Simulation summary

PBE gives Ga substituting for C in Na2PdC2 in P-3m1 (under -2% of biaxial strain in the (0001) plane (on the ordered crystal's own axes), 1 in 12) a net spin magnetization integrated over the cell of 1 μ_B and a largest local magnetic moment (spin contribution) of 0.471 μ_B.